According to r2SCAN meta-GGA, Zr2RhAu3 [P4mm] has a surface energy of the most stable facet and termination of 1.11 J m-2 and a work function Φ for the most stable facet and termination of 4.47 eV.
At the DFT (PBEsol) level, NbZrSrBaO6 [P4mm, No. 99] shows a surface energy of the most stable facet and termination of 0.67 J m-2.
According to r2SCAN+rVV10, TiTe5 [Cmcm, No. 63] has a surface energy of the most stable facet and termination of 0.15 J m-2 and a work function Φ for the most stable facet and termination of 4.52 eV.
At the r2SCAN meta-GGA level, In3AgZr4 [I4/mmm, No. 139] shows a surface energy of the most stable facet and termination of 1.31 J m-2 and a work function Φ for the most stable facet and termination of 4.10 eV.
According to r2SCAN meta-GGA, Ce3Rh7Sb4 [C2/m] has a surface energy of the most stable facet and termination of 0.80 J m-2.
According to r2SCAN meta-GGA, Zr2Sc2N3 [C2/m, No. 12] has a surface energy of the most stable facet and termination of 1.43 J m-2 and a work function Φ for the most stable facet and termination of 2.90 eV.
According to r2SCAN meta-GGA, ZnZr3N [Cmcm, No. 63] has a surface energy of the most stable facet and termination of 1.80 J m-2 and a work function Φ for the most stable facet and termination of 3.71 eV.
According to r2SCAN meta-GGA, HfNb3N6 [P21/m] has a surface energy of the most stable facet and termination of 0.99 J m-2 and a work function Φ for the most stable facet and termination of 4.91 eV.
At the r2SCAN meta-GGA level, Zr8N5 [P-4m2, No. 115] shows a surface energy of the most stable facet and termination of 1.62 J m-2.
According to r2SCAN meta-GGA, cubic scandium nitride has a surface energy of the most stable facet and termination of 1.36 J m-2.
At the r2SCAN meta-GGA level, CuPd3Ba4 [Pmm2, No. 25] shows a surface energy of the most stable facet and termination of 0.39 J m-2 and a work function Φ for the most stable facet and termination of 2.19 eV.
At the r2SCAN meta-GGA level, ZrSc3N4 [Cmmm, No. 65] shows a surface energy of the most stable facet and termination of 1.42 J m-2 and a work function Φ for the most stable facet and termination of 2.08 eV.